We ran HSE06 on Cs3RbPd2Se4 [No. 8] and found that its computed band gap is 1.84 eV. When Mg3PdGa2Al3 [No. 189] is calculated with r²SCAN, the computed band gap is 0.00 eV. We ran r²SCAN on the (101) face of Ti4CoSn [No. 124] (d_slab = 8.0 Å) and found that its computed band gap is 0.00 eV. We ran HSE06+D3 on NaAlP2Se6 [No. 5] and found that its computed band gap is 2.93 eV. When Ba4Al [No. 87] is calculated with HSE06, the computed band gap is 0.00 eV. We ran PBEsol on a (10-10) thin film of NaSrBi (ca. 7 Å thick, in the ordered crystal's own setting) and found that its computed band gap is 0.18 eV. We ran r²SCAN on IrCo2Pt [No. 166] and found that its computed band gap is 0.00 eV. When the (010) face of Ba2CaAg2S4 [No. 12] (d_slab = 4.0 Å) is calculated with HSE06, the computed band gap is 2.69 eV. When the (110) face of MgZrPtPd [No. 216] (d_slab = 6.9 Å) is calculated with HSE06, the computed band gap is 0.00 eV. When the (11-20) surface of ZrTiAs2 [P-3m1] (9.2 Å film) is calculated with PBEsol, the computed band gap is 0.00 eV. We ran HSE06 on the (100) face of LaAgZn2 [No. 62] (d_slab = 10.5 Å) and found that its computed band gap is 0.00 eV. When PtCu [No. 141] is calculated with HSE06, the computed band gap is 0.00 eV. When the (100) surface of Cd2Hg3Te5 [Imm2] (4.6 Å film) is calculated with PBEsol+D3, the computed band gap is 1.86 eV. We ran HLE17 on a 2D form of Sb6S4Se2Te3 [No. 8] (2-layer slab) and found that its computed band gap is 0.69 eV. We ran BEEF-vdW on the (100) surface of ScAlGe [P4/nmm] (3.9 Å film) and found that its computed band gap is 0.00 eV. We ran HSE06 on a (010) thin film of Sc3As2S (roughly 8 Å in thickness, outermost Sc sites occupied by La) and found that its computed band gap is 0.00 eV. When Sc5SbSe5 [C2/m] is calculated with r²SCAN, the computed band gap is 0.00 eV. When the (110) face of Sc4Rh5In [No. 123] (d_slab = 6.8 Å) is calculated with r²SCAN, the computed band gap is 0.00 eV. We ran HISS+SOC on the (11-20) surface of Pb2SnSeTe2 [P3m1] (6.7 Å film) and found that its computed band gap is 0.87 eV. When Hf2TiN2O3 [No. 38] is calculated with TASK, the computed band gap is 2.74 eV. We ran SCAN+rVV10 on GeTiO4 [No. 47] and found that its computed band gap is 1.92 eV. We ran PBEsol on CuAu-ordered Ga2AsSb [P-4m2] and found that its computed band gap is 0.00 eV. As measured, GaAs0.5Sb0.5 (alloy, F-43m) has a band gap of 0.81 eV. We ran r²SCAN on AgTaSe2S [No. 36] and found that its computed band gap is 0.25 eV. When CuNi5In2 [No. 38] is calculated with r²SCAN, the computed band gap is 0.00 eV.